- CoAl [Pm-3m], under a constant hydrostatic tension of 2 GPa, in shear on (110) along [001], other stresses relaxed, stress and strain counted from the hydrostatic state: r2SCAN (remark: run without spin, though a magnetic state lies lower at the highest stress) volume strain ε_V under 21% applied shear strain 3.2 %, volume strain ε_V under 24.5% applied shear strain 4.2 %, volume strain ε_V under 28% applied shear strain 5.2 %, volume strain ε_V under 31.5% applied shear strain 6.3 %, volume strain ε_V under 35% applied shear strain 7.4 %
- TiSi2 [Fddd], C54 structure, axes b < a < c, in hydrostatic tension: r2SCAN relative volume change at 0.8% mean linear strain 2.4 %, relative volume change at 2% mean linear strain 6.1 %, relative volume change at 4% mean linear strain 12.5 %, relative volume change at 6% mean linear strain 19.1 %, relative volume change at 8% mean linear strain 25.9 %
- hexagonal Co [P6_3/mmc, #194], pure shear stress on the (0001) plane in the [1-100] direction: PBEsol volume strain ε_V under 14% applied shear strain 1.0 %
- cubic SiC [F-43m, #216], under [211] uniaxial tensile stress: r2SCAN volume change at 1% tensile strain 0.7 %, volume change at 2.5% tensile strain 1.8 %, volume change at 5% tensile strain 3.7 %, volume change at 7.5% tensile strain 5.8 %, volume change at 10% tensile strain 7.7 %, volume change at 12.5% tensile strain 9.8 %
- hexagonal IrAl3 [P6_3/mmc, #194], Na3As-type, (0001)[-12-10] shear, other stress components relaxed: r2SCAN (remark: past the first instability in r2SCAN) volume strain ε_V under 21% applied shear strain 2.1 %, volume strain ε_V under 24.5% applied shear strain 3.0 %, volume strain ε_V under 28% applied shear strain 3.8 %, volume strain ε_V under 31.5% applied shear strain 4.6 %, volume strain ε_V under 35% applied shear strain 5.4 %
- rhombohedral PtCoO2 [R-3m, #166], delafossite structure, in shear on (0001) along [01-10], other stresses relaxed: r2SCAN volume strain ε_V under 21% applied shear strain -1.0 %, volume strain ε_V under 24.5% applied shear strain -1.3 %, volume strain ε_V under 28% applied shear strain -1.6 %, volume strain ε_V under 31.5% applied shear strain -1.8 %, volume strain ε_V under 35% applied shear strain -2.0 %, volume strain ε_V under 36.8% applied shear strain -2.0 %
- hexagonal Ti5Si3 [P6_3/mcm, #193], Mn5Si3 structure, under uniaxial tensile stress along [0001]: r2SCAN (remark: run without spin, though a magnetic state lies lower at the highest stress; past the first instability in r2SCAN) volume change at 25% tensile strain 16.7 %, volume change at 27.5% tensile strain 17.5 %
- rhombohedral LiNbO3 [R3c, #161], LiNbO3-type, uniaxial compression along [0001], other stress components relaxed: r2SCAN (remark: past the first instability in r2SCAN) ΔV/V_0 at a compressive strain of 16% -8.2 %
- ZnO [P63mc], wurtzite structure, under a constant hydrostatic pressure of 8 GPa, in tension along [2-1-10], other stresses relaxed, stress and strain counted from the hydrostatic state: r2SCAN volume change at 1% tensile strain 0.2 %, volume change at 2.5% tensile strain 0.3 %, volume change at 5% tensile strain 0.4 %, volume change at 7.5% tensile strain 0.2 %, volume change at 10% tensile strain -0.4 %, volume change at 12.5% tensile strain -1.4 %
- hexagonal WC [P-6m2, #187], WC-type, uniaxial compression along [10-10], other stress components relaxed: r2SCAN ΔV/V_0 at a compressive strain of 12% -6.1 %, ΔV/V_0 at a compressive strain of 14% -6.8 %